| crystal | symmetry | case | method | energy of formation [eV/atom] | measured |
|---|---|---|---|---|---|
| LaCd2Si2 | No. 139 | - | r²SCAN | -0.15 | - |
| Lu4N3 | No. 221 | - | r²SCAN | -1.66 | - |
| Ra2BaI3F3 | No. 129 | - | r²SCAN | -3.16 | - |
| magnesium dichloride | No. 162 | - | r²SCAN | -2.12 | MgCl2 (chloromagnesite, R-3m): formation enthalpy = -153.28 kcal/mol |
| SrGa2AsH2 | No. 5 | no spin | r²SCAN | -0.45 | - |
| CuIn | No. 198 | - | r²SCAN | 0.11 | - |
| CsMgAs | P4/nmm | - | r2SCAN+rVV10 | -0.86 | - |
| LISe | No. 166 | - | r²SCAN | -0.99 | - |